Calculated properties

We ran rev-vdW-DF2 on orthorhombic SrAu2SnSe4 [I222, orthorhombic] and found that its formation energy per atom is -0.64 eV atom⁻¹.
When orthorhombic HoSc7Se2 [Pma2, orthorhombic] is calculated with r²SCAN, the formation energy per atom is -0.73 eV atom⁻¹.